Task: estimate the rev-vdW-DF2 result for the band of the N-H stretch of weakly hydrogen-bonded NH bonded to two Si (2 modes per cell) at the reacting site after the step N-H* + N-Hf(NH2)3* → (N)2Hf(NH2)2* + NH3 (earlier: HfCl4 binds at N-H and loses Cl as HCl, then NH3 replaces the grafted group's Cl with NH2, releasing HCl (three times)) on β-Si3N4(0001) with 6.0 NH2/nm² and 6.0 NH/nm² (1.5 nm² surface cell) (remark: not checked against measurements; the product may have lower forms).
Answer: infrared intensity (per cell, field normal to the surface) 28 km/mol

Q: What does DFT (PBEsol) give for the band of the Si-H stretch of SiH3 bonded to O (the highest in wavenumber of 3 such; one mode per cell) at the reacting site before the step O-SiH3* + H2O → O-SiH2(OH)* + H2 (earlier: SiH3(NiPr2) binds at O-H and loses NiPr2 as HNiPr2) on OH-terminated amorphous InGaZnO4 (6.9 OH nm⁻²) (1.2 nm² surface cell) (remark: not checked against measurements; one small patch, and a learned potential made the glass)?
A: The infrared intensity (per cell, field normal to the surface) is 43 km/mol.

Task: estimate the rev-vdW-DF2 result for the band of the Si-Cl stretch of Cl bonded to Si (one mode per cell) at the reacting site after the step Si-H* + HfCl4 → Si-Cl* + HfHCl3 on (2×1)-reconstructed Si(100) surface with each dimer atom capped by a single H (1.2 nm² surface cell) (remark: not checked against measurements; the product may have lower forms).
Answer: infrared intensity (per cell, field normal to the surface) 24 km/mol

Q: What does DFT (PBEsol) give for the band of the bend of OH bonded to two Hf (the highest in wavenumber of 3 such; one mode per cell) at the reacting site after the step N-H* + MoO2Cl2 → N-MoO2Cl* + HCl on aminated monoclinic HfO2(001), with 3.8 bridging NH2 and 3.8 bridging OH per nm² (1.1 nm² cell) (remark: not checked against measurements; the product may have lower forms)?
A: The infrared intensity (per cell, field normal to the surface) is 0.3 km/mol.

Q: What does rev-vdW-DF2 give for the band of the Si-O stretch of O bonded to Hf and Si (mixed with the Hf-O stretch of O bonded to Hf and Si; one mode per cell) at the reacting site before the step Hf-O-H* + SiMe3(NMe2) → Hf-O-SiMe3* + HNMe2 (earlier: HfCl4 binds at O-H and loses Cl as HCl, then H2O replaces the grafted group's Cl with OH, releasing HCl (three times)) on α-cristobalite SiO2(101) surface with 4.9 single silanol groups per nm² (1.6 nm² surface cell) (remark: not checked against measurements)?
A: The infrared intensity (per cell, field normal to the surface) is 360 km/mol.

Q: What does rev-vdW-DF2 give for the band of the skeletal bend at O bonded to C and two Ru (mixed with the Ru-C stretch of CH2 bonded to O and Ru; one mode per cell) at the reacting site after the step OMe* → H2C=O* + H* (earlier: OMe is adsorbed alone) on bare ruthenium (0001) substrate (1.0 nm² surface cell) (remark: not checked against measurements; the product may have lower forms)?
A: The infrared intensity (per cell, field normal to the surface) is 5.3 km/mol.